[LDA] AgAu3 in P-3m1: calculated Eg = 0.00 eV